## low-density amorphous InGaZnO4 (5.24 g/cm³), O atom (bonded to 2 In and 2 Ga; 3.38 Å from the defect) at interstitial H (charge -1; as a hydroxyl; nearest metals Zn at 2.7 Å, In at 2.7 Å, Ga at 3.0 Å, Ga at 3.1 Å and In at 3.2 Å)
HSE06 on r2SCAN geometries results
remark: such values missed their lab check; a learned potential made the glass; metals trap two of the electrons, and in HSE06 such forms are almost never as stable as charge +1; includes a lasting rearrangement of the glass
nuclear quadrupole coupling constant C_Q of ¹⁷O: 3.40 MHz